First-principles data

[optB88-vdW//rev-vdW-DF2] Al(Me-amd)(CH3)2 adsorbed on Ru(10-11), Me-amd: N,N'-dimethylacetamidinate (remark: the same calculation in rev-vdW-DF2 missed its lab check on binding energies; some starts fell apart, so it may be short-lived): harmonic free energy of adsorption at 10 Pa (200 °C) = -1.17 eV, harmonic free energy of adsorption at 10 Pa (300 °C) = -0.80 eV, harmonic free energy of adsorption at 10 Pa (400 °C) = -0.43 eV